DFT results

We ran PBEsol ΔSCF on r2SCAN geometries on Mg on B's site next to S on N's site in BN [F-43m] (charge 0, atom: S with 3 B at 1.78 Å and 1 Mg at 2.16 Å, part of the defect) (remark: such values missed their lab check, which had only other elements) and found that its S 2p BE shift referenced to the sulfur-on-nitrogen defect with charge +1 is -1.76 eV.